First-principles data

Q: What does EAM (force field) give for Mo4Ta3 in I4/mmm, No. 139 (remark: without LO-TO splitting)?
A: The highest zone-center phonon frequency is 225 cm-1.

Q: What does PET-OMat-S (machine-learned potential) give for InCuAg2S4 in I-42m, No. 121 (remark: without LO-TO splitting)?
A: The highest zone-center phonon frequency is 290 cm-1.

Task: estimate the rVV10 result for CH6F6N3As in R-3m, No. 166 (at a pressure of 1.5 GPa) (remark: without LO-TO splitting).
Answer: highest zone-center phonon frequency 3578 cm-1

Q: What does PET-OMat-S (machine-learned potential) give for ZnAuCdPd2 in Cmcm, No. 63 (remark: without LO-TO splitting)?
A: The highest zone-center phonon frequency is 208 cm-1.

Task: estimate the SevenNet-0 (machine-learned potential) result for CuYO3 in R-3c, No. 167 (remark: without LO-TO splitting).
Answer: highest zone-center phonon frequency 540 cm-1

Task: estimate the PET-OMat-S (machine-learned potential) result for Sn2Li2Y in P4/nmm, No. 129 (remark: without LO-TO splitting).
Answer: highest zone-center phonon frequency 504 cm-1

Task: estimate the PET-OMat-S (machine-learned potential) result for RuMo15 in Pm-3m, No. 221 (remark: without LO-TO splitting).
Answer: highest zone-center phonon frequency 250 cm-1

Task: estimate the MACE-MPA-0 (machine-learned potential) result for Zn2HgSnTe2Se2 in P1, No. 1 (remark: without LO-TO splitting).
Answer: highest zone-center phonon frequency 197 cm-1

Q: What does rVV10 give for C20H10N2 in P-1, No. 2 (remark: without LO-TO splitting)?
A: The highest zone-center phonon frequency is 3134 cm-1.

Task: estimate the rVV10 result for PtZrHfSe6 in Cm, No. 8 (remark: without LO-TO splitting).
Answer: highest zone-center phonon frequency 252 cm-1

Task: estimate the rVV10 result for C18H12Br4 in P-1 (at 8 GPa) (remark: without LO-TO splitting).
Answer: highest zone-center phonon frequency 3188 cm-1

Q: What does MACE-MPA-0 (machine-learned potential) give for ZnSnCd2O4 in Imm2, No. 44 (remark: without LO-TO splitting)?
A: The highest zone-center phonon frequency is 520 cm-1.

Task: estimate the GGA-PBEsol result for Cu2SrBaS2F2 in P4mm, No. 99 (remark: without LO-TO splitting).
Answer: highest zone-center phonon frequency 307 cm-1

Q: What does DFT-LDA give for Fe3GaCd2 in P4/mmm (remark: doubtful: it relaxed to a cell whose proportions differ from the given one's by over 8%; without LO-TO splitting)?
A: The highest zone-center phonon frequency is 256 cm-1.

Q: What does MACE-MPA-0 (machine-learned potential) give for Ni7Ge2Si2 in P3m1, No. 156 (remark: without LO-TO splitting)?
A: The highest zone-center phonon frequency is 359 cm-1.

Task: estimate the Stillinger-Weber (force field) result for Zn3Cd3S2Se4 in Pm, No. 6 (remark: without LO-TO splitting).
Answer: highest zone-center phonon frequency 427 cm-1

Task: estimate the GGA-PBEsol result for ordered Zr0.5Ti0.5C in P-3m1, No. 164 (remark: without LO-TO splitting).
Answer: highest zone-center phonon frequency 691 cm-1

Task: estimate the SevenNet-l3i5 (machine-learned potential) result for PdTa2Si2 in P4/mbm, No. 127 (remark: without LO-TO splitting).
Answer: highest zone-center phonon frequency 464 cm-1

Task: estimate the PET-OMat-S (machine-learned potential) result for NiB4 in R-3m, No. 166 (remark: without LO-TO splitting).
Answer: highest zone-center phonon frequency 915 cm-1

Task: estimate the PET-OMat-S (machine-learned potential) result for GaNi2PtSc4 in R-3m, No. 166 (remark: without LO-TO splitting).
Answer: highest zone-center phonon frequency 245 cm-1

Q: What does PET-OMat-S (machine-learned potential) give for Fe3CoNi12 in P4/mmm (remark: without LO-TO splitting)?
A: The highest zone-center phonon frequency is 278 cm-1.

Task: estimate the SevenNet-l3i5 (machine-learned potential) result for In2NBi in P4/nmm, No. 129 (remark: without LO-TO splitting).
Answer: highest zone-center phonon frequency 329 cm-1

Q: What does GGA-PBEsol give for Ga3Ba7O2 in Cmmm, No. 65 (remark: without LO-TO splitting)?
A: The highest zone-center phonon frequency is 264 cm-1.

Task: estimate the PET-OMat-S (machine-learned potential) result for Co4Al3Ni3 in P3m1 (remark: without LO-TO splitting).
Answer: highest zone-center phonon frequency 362 cm-1

Q: What does HSE06 hybrid DFT give for ZnPb3STe3 in R3m, No. 160 (remark: without LO-TO splitting)?
A: The highest zone-center phonon frequency is 302 cm-1.

Q: What does GGA-PBEsol give for GaZnNi2Y4 in R-3m, No. 166 (remark: without LO-TO splitting)?
A: The highest zone-center phonon frequency is 182 cm-1.

Q: What does MACE-MPA-0 (machine-learned potential) give for ordered ZnSe0.2Te0.8 in I-4m2, No. 119 (remark: without LO-TO splitting)?
A: The highest zone-center phonon frequency is 199 cm-1.

Task: estimate the rev-vdW-DF2 result for PbCa2Cl6 in P-31m, No. 162 (remark: without LO-TO splitting).
Answer: highest zone-center phonon frequency 237 cm-1

Task: estimate the PET-OMat-S (machine-learned potential) result for Ga5In2P6Sb in R3m, No. 160 (remark: without LO-TO splitting).
Answer: highest zone-center phonon frequency 359 cm-1

Q: What does EAM (force field) give for AgPd3Fe in Cmcm, No. 63 (remark: without LO-TO splitting)?
A: The highest zone-center phonon frequency is 220 cm-1.

Task: estimate the MEAM (force field) result for Mn3Fe7 in P3m1, No. 156 (remark: without LO-TO splitting).
Answer: highest zone-center phonon frequency 254 cm-1

Q: What does rev-vdW-DF2 give for As2S2Se in R-3m, No. 166 (remark: without LO-TO splitting)?
A: The highest zone-center phonon frequency is 316 cm-1.